DFT results

With PBE+D3, we obtain for a substitutional silicon impurity at the gallium site (site 4 of 4) in ordered GaSe0.5S0.5 (P3m1) (substituted fraction x = 1/16) (remark: doubtful) a total spin magnetic moment of the cell of 0.323 μB and a largest on-site spin moment of 0.063 μB.
Calculations on a substitutional lithium impurity at the zinc site in CdMgO3Zn (P3m1) (substituted fraction x = 1/4) with r2SCAN yield a total spin magnetic moment of the cell of 1 μB and a largest on-site spin moment of 0.132 μB.